Simulation summary

compound	method	remark	closest Al contact distance at the base of the step [Å]	magnitude of the Hirshfeld spin moment at the step's foot [μ_B]
one adsorbed chromium atom at a step with a triangular microfacet (B type) on the (111) surface of aluminum	r2SCAN+rVV10	the adatom is metastable, as it's lower once it enters or rearranges the surface	2.60	4.23